Calculated properties

We ran hybrid DFT (HSE06) on RuW7Si16O48 in C2 and found that its theoretical density is 5.32 g/cm3 and its decomposition energy ΔEd (compound minus competing phases) is 176 meV atom⁻¹. When monoclinic scandium vanadate in P2/c is calculated with DFT (r2SCAN), the high-frequency dielectric constant ε∞ (r2SCAN) is 6.02. When cubic MoIn31P32 in P-43m is calculated with r²SCAN+rVV10, the B0 is 71 GPa. We ran r²SCAN+rVV10 on orthorhombic Sr3Sb4 in Fdd2 and found that its theoretical density is 5.14 g/cm3, its decomposition energy ΔEd (compound minus competing phases) is 11 meV atom⁻¹ and its cohesive energy of the solid is 3.43 eV/atom. In the lab, NbF4 (I4/mmm) shows a density of 4.01 g/cm³ (tetragonal, 298 K). We ran DFT (r2SCAN) on NbF4 in I4/mmm and found that its theoretical density is 4.12 g/cm3, its decomposition energy ΔEd (compound minus competing phases) is 21 meV atom⁻¹ and its cohesive energy of the solid is 5.22 eV/atom. When orthorhombic calcium stannate in Pnma is calculated with DFT (r2SCAN), the elongation of the equilibrium morphology is 1.03, the flatness of the equilibrium crystal shape is 1.02, the largest {hkl} Wulff area fraction is 41 %, the area-weighted mean surface energy from the Wulff construction is 1.46 J/m2, the energy of formation of a 5 nm nanocrystal is -2.357 eV/atom and the ECS sphericity is 0.944. When the (104) surface plane of tetragonal Ba2Nd2Cu2Ti2O11 in P4/mmm is calculated with DFT (r2SCAN), the surface energy σ is 1.2 J/m2. When hexagonal CaCoOTe in P6_3mc is calculated with r²SCAN+U, the maximum on-site magnetic moment is 2.24 μ_B, the spontaneous magnetization is 0.00 T and the energy gain of the FM state over the most stable alternative spin configuration is -52 meV per magnetic atom. We ran DFT (r2SCAN) on the (301) surface plane of tetragonal ThAl12 in I4/mmm and found that its surface energy σ is 1.1 J/m2. When the (101) surface of CaIrIn in Pnma is calculated with the study of adsorption in HSE06+D4 (starting from r²SCAN's structures), the ΔE_ads of O (HSE06-D4) is -0.60 eV. When orthorhombic Rb2HgSe2 in Ibam is calculated with r²SCAN+rVV10, the modulus of rigidity (G) is 7 GPa and the Young's modulus E is 19 GPa. When tetragonal Zr4CoAg in P4/mmm is calculated with DFT (r2SCAN), the modulus of rigidity (G) is 53 GPa and the Young's modulus E is 136 GPa. We ran the study of doping limits (r²SCAN+rVV10, against HSE06's band edges) on CuMgInTe3 in C2221 and found that its lowest Fermi level attainable by p-type doping, referenced to the VBM is 0.33 eV, its E_CBM − E_pin for n-type doping is 0.48 eV and its minimum of the electron and hole doping limits is 0.33 eV. We ran DFT (r2SCAN) on the (11-20) surface of Ba3ZnTiWO9 in P3m1 (against: InP) (remark: about 1.4 eV less on a face of like energy) and found that its ionisation potential from a semi-local functional is 6.30 eV and its semilocal EA is 2.93 eV. We ran DFT (r2SCAN) on rhombohedral Ti4ZnN2 in R-3m (remark: the magnetic order is undecided) and found that its magnetic moment is 0.1 μB per atom. We ran r²SCAN+D4 on rhombohedral Pt2Te3 in R-3m and found that its modulus of rigidity (G) is 35 GPa and its Young's modulus E is 89 GPa. When the (110) surface plane of cubic In3AlAs4 in P-43m is calculated with band alignment (HSE06, as a correction to r²SCAN+rVV10), the HSE06 driving force for photocatalytic H₂ evolution at pH 7 is -0.14 eV, the HSE06 driving force for water oxidation at pH 7 is 0.14 eV and the lower of the HER and OER driving forces at pH 7 for the most stable facet (HSE06) is -0.14 eV. When orthorhombic Cd3TeSe2 in Imm2 is calculated with DFT (r2SCAN), the E_form is -0.7 eV/atom. When GeSe2 (amorphous) is measured, the optical gap is 2.2 eV (optical absorption). We ran vdW-DF3-opt2 on trigonal germanium diselenide in P-3m1 and found that its theoretical energy gap is 0.0 eV. When Mg on Ga's site in GaAl3P4 in P-43m is calculated with the study of a defect (r²SCAN, against HSE06's band edges), the defect formation enthalpy at mid-gap EF under the growth conditions most favourable to the defect is 0.62 eV. When the (100) surface plane of orthorhombic germanium telluride in Pnma is calculated with r²SCAN+D4, the E_vac − E_VBM is 4.5 eV. We ran DFT (r2SCAN) on the (01-15) surface plane of rhombohedral Ba3Ga4O9 in R-3m (remark: perhaps lowered by a distortion) and found that its surface energy σ is 0.6 J/m2. When the (100) surface plane of tetragonal CaCu4Sn2 in I4/mcm is calculated with DFT (r2SCAN) (remark: on (100), C next to Cu, O to Ca and Sn), the r2SCAN dissociative adsorption energy of CO2 (adjacent fragments) is -0.05 eV. We ran DFT (r2SCAN) on rhombohedral NaCd4As3 in R-3m and found that its theoretical density is 5.90 g/cm3, its decomposition energy ΔEd (compound minus competing phases) is -9 meV atom⁻¹, its cohesive energy of the solid is 2.06 eV/atom and its electronic density of states at the Fermi level N(EF) is 0.00 per eV per atom.